MnAl$_{2}$ (P4/mmm) (fixed MnGa$_{2}$ cell) was studied in r2SCAN, where its N(E) within ~0.2 eV of E$_{F}$ equals 0.432 states/eV per atom, its average Fermi velocity equals 5.169 10⁵ m/s, its spin polarisation of the electronic states near the Fermi level equals -23.16 %, its Hill-averaged shear modulus G$_{H}$ equals 71.24 GPa, its aggregate Young's modulus Y (VRH) equals 168.7 GPa and its single-crystal elastic constant C11 equals 216.0 GPa.
MgMnSi (P4/nmm) (+2.4% uniaxial strain along [001], other dimensions held) was studied in rVV10, where its N(E) within ~0.2 eV of E$_{F}$ equals 0.556 states/eV per atom, its spin polarisation of the electronic states near the Fermi level equals -7.32 %, its largest on-site spin moment equals 1.905 μB, its MAE per atom (> 0 for easy axis) equals 0.083 meV atom⁻¹, its magnetocrystalline anisotropy energy per unit volume (positive values favor an easy axis) equals 0.832 MJ/m³ and its μ$_{orb}$ of the most magnetic element equals 0.031 μB.